Computed values

Crystal	Space group	System	Functional	Result
3R-MoS₂	-	Rh_Mo center, x_Rh = 7.69%	rVV10	total spin magnetic moment of the cell 3 μ_B; largest atomic spin magnetic moment 0.607 μ_B
intermetallic CrRh₅	#189	(101̄0)-oriented surface, 16.0 Å thick film	vdW-DF3-opt2	density of electronic states g(E) within roughly 0.2 eV on either side of the Fermi level 1.400 states/eV per atom
zinc sulfide ZnS	#8	Si_Zn center (site 2 of 5), 1 of 15 replaced	HSE06	substitutional energy 3.38 eV
intermetallic Pd₆ZnIn₅	#12	(010)-oriented surface, 20.5 Å thick film	BEEF-vdW	density of electronic states g(E) within roughly 0.2 eV on either side of the Fermi level 0.375 states/eV per atom
chromium cobalt arsenide CrCo₅As	#123	Ni_Co center (12-fold site), 1 of 20 replaced	MACE-MPA-0 (machine-learned potential)	substitutional energy -0.05 eV
zirconium tantalum carbide ZrTaC₂	#129	(100)-oriented surface, 6.4 Å thick film	r²SCAN+SOC	work function Φ 3.60 eV
WPt5Cu4	P4/mmm	-	r2SCAN	lattice constant a 2.772 Å; unit-cell parameter c 18.01 Å; volumetric mass density 16.97 g cm⁻³; average nearest-neighbor distance ⟨d_NN⟩ 2.647 Å; shortest nearest-neighbor distance 2.614 Å
tantalum aluminum boride Ta₄AlB₁₀	#191	-	PET-MAD-S 1.6 (machine-learned potential)	bulk modulus B_0 225 GPa
RuSn4	Ccce	(110) surface, 5.5 Å film	HSE06	density of electronic states g(E) within roughly 0.2 eV on either side of the Fermi level 0.396 states/eV per atom
Ni3Sn-type Ni₃In	-	-	PBEsol	volume 12.5 Å^3/atom
magnesium scandium copper germanide Mg₃Sc₃CuGe₂	#189	-	PET-OMAD-S (machine-learned potential)	lowest zone-center optical phonon frequency (negative if imaginary) 134.6 cm-1
tantalum niobium molybdenum silicide TaNb₂Mo₂Si₁₀	#69	-	v2-sregTM	density of electronic states g(E) within roughly 0.4 eV on either side of the Fermi level 0.284 states/eV per atom